DFT results

compound  case  method  remark  TS energy (relative to the isolated molecule and bare glass) [eV]  E_TS − E(lowest state of the molecule beside the bond) [eV]
amorphous HfSiO4  reaction Si-O + H2 → Si-H + H-O of one molecule with one Si-O bond, at one 1.61 Å bond picked as typical, with the attacked Si bonded to 4 O, and the leaving O to 2 Si at an angle of 136° to the bond  rev-vdW-DF2 on r²SCAN+rVV10 geometries  barely checked against measurements; a learned potential made the glass; probably about 0.2 eV too low, to judge by coupled cluster on molecules; the search is unsure in glasses with a metal; the highest of 2 saddles; the attacked bond doesn't fully break; a higher saddle may lie on the way  2.42  2.43